Q: What does TPSSh give for Rb2BaCd2Se2S2 (Cm) (remark: doubtful: it includes the strain energy of another functional's geometry)?
A: The mixing energy relative to Rb₂BaCd₂Se₄ and Rb₂BaCd₂S₄ in the C2/m structure is 1.987 meV per atom.